Computed values

| Formula | Symmetry | Functional | Result |
|---|---|---|---|
| TlH2SCl | Pmma | r²SCAN shifted to the HSE06 gap + spin-orbit coupling | direct absorption onset at α = 1 μm⁻¹ 3.28 eV; calculated onset energy in excess of the band gap E_g 0.09 eV; direct absorption onset at α = 10 μm⁻¹ 4.16 eV; optical absorption coefficient for vertical transitions at a wavelength of 589 nm 0.00 per μm; ideal solar conversion efficiency of a 0.5 micron thick PV cell without phonon-assisted absorption 2.3 % |
| TiNb6V | Cmmm | r²SCAN | Ti 3d PDOS at E_F (states/eV/Ti atom) 1.31; Nb 4d PDOS at E_F (states/eV/Nb atom) 0.91; V 3d PDOS at E_F (states/eV/V atom) 0.98 |
| calcium nickel gallium phosphide Ca2Ni4GaP3 | P-4m2 | r²SCAN | atomic volume 14.6 Å3/atom |
| NbMn2Pd9 | P4/mmm | r²SCAN | d(log moment)/d(log volume) 0.25; B 174 GPa |
| yttrium scandium phosphide Y3ScP4 | P2/c | r²SCAN | abs. cross section per particle volume (small sphere in water, 400–700 nm) 12 μm²/μm³; abs. cross section per particle volume (small sphere in water, 700–1350 nm) 4.1 μm²/μm³ |
| copper palladium selenide CuPd4Se8 | F-43m | r²SCAN | Cu 3d orbital occupancy per atom 9.7; occupied Cu 3d band center relative to the Fermi level -2.70 eV; Pd 4d orbital occupancy per atom 8.7; occupied Pd 4d band center relative to the Fermi level -4.22 eV; Se 4p orbital occupancy per atom 4.4; occupied Se 4p band center relative to the Fermi level -3.58 eV |
| lanthanum rhodium zinc boride La2Rh5ZnB2 | P4/mbm | r²SCAN | Rh–B nearest-neighbor distance 2.25 Å; La–B nearest-neighbor distance 2.77 Å; Rh–Zn nearest-neighbor distance 2.80 Å |
| Co-Ni-Rh compound Co2Ni5Rh5 | C2/m | r²SCAN | density of states at the Fermi level 0.91 per eV per atom |
| Y-Au-Ga compound Y2Au3Ga5 | Cmc21 | r²SCAN | density of states at the Fermi level 0.29 per eV per atom |
| MgAl2S4 | I-4 | r²SCAN shifted to the HSE06 gap | long-wavelength refractive index 2.07; electronic part of the relative permittivity (ε_el) 4.28; index of refraction n for 589 nm light 2.13; zero-frequency electronic birefringence Δn(0) 0.006; optical anisotropy Δn (589 nm) 0.009; Abbe's number 26 |
| Cs2ThBr6 | P-3m1 | r²SCAN+rVV10 | Th–Br nearest-neighbor distance 2.83 Å; Cs–Br nearest-neighbor distance 3.82 Å |
| VSbO5 | C2/c | r²SCAN | density 4.17 g/cc |
| ordered W0.25Mo0.75Cr | Pmmm | r²SCAN | L* (CIELAB colour) 82; CIELAB a* (+ red, − green) -2; CIE 1976 b* coordinate 2; C* (CIELAB color) 3 |
| ZnSbF7 | Imma | r²SCAN | energy separation ΔE to the next valence band 0.55 eV |
| Pt | I4/mmm | r²SCAN | L* (CIELAB colour) 89; CIELAB a* (+ red, − green) -1; CIE 1976 b* coordinate 4; C* (CIELAB color) 4 |
| Ni-Pt-Cu compound NiPt6Cu5 | P2/m | r²SCAN | E_f -0.15 eV atom⁻¹ |